Calculated properties

Crystal, Space group, System, Theory, Result
Ga1 Ge2 Sb1 Se5, P3m1, -, optB88-vdW, electronic density of states near the Fermi level (within about 0.2 eV) 0.346 states/eV per atom
Al1 Ga1 Rh4 Sn2, Pmmm, -, BLYP, electronic density of states near the Fermi level (within about 0.2 eV) 0.347 states/eV per atom
La1 P2 Y1, P4/mmm, -, WC, electronic density of states near the Fermi level (within about 0.2 eV) 0.110 states/eV per atom
Al2 Co3 Zn1, P4/mmm, -, PBEsol, electronic density of states near the Fermi level (within about 0.2 eV) 0.369 states/eV per atom; G_VRH 117.1 GPa; E_VRH 291.9 GPa; elastic stiffness coefficient c11 302.3 GPa; elastic stiffness coefficient c12 136.2 GPa; elastic stiffness coefficient c13 139.4 GPa
Al2 Ru1, Cmcm, -, PBEsol, electronic density of states near the Fermi level (within about 0.2 eV) 0.370 states/eV per atom; G_VRH 95.94 GPa; E_VRH 243.5 GPa; relative energy vs. the I4/mmm polymorph 58.57 meV atom⁻¹; ν_VRH 0.269; longitudinal wave velocity of the polycrystalline aggregate 6.966 km/s
Mo1 Si1 Ti2, Ama2, -, PBEsol, electronic density of states near the Fermi level (within about 0.2 eV) 1.212 states/eV per atom; G_VRH 76.62 GPa; E_VRH 201.0 GPa; ν_VRH 0.311; longitudinal wave velocity of the polycrystalline aggregate 6.704 km/s; transverse acoustic velocity vT in polycrystalline form 3.508 km/s
La3Zn2Ga, P4/mmm, -1.5% biaxial strain in the (100) plane, AM05, electronic density of states near the Fermi level (within about 0.2 eV) 1.097 states/eV per atom
DyPtSi3, I4mm, -, HSE12s, electronic density of states near the Fermi level (within about 0.2 eV) 0.246 states/eV per atom; spin polarisation in the vicinity of the Fermi level 3.48 %; maximum spin magnetic moment on a single atom 5.066 Bohr magnetons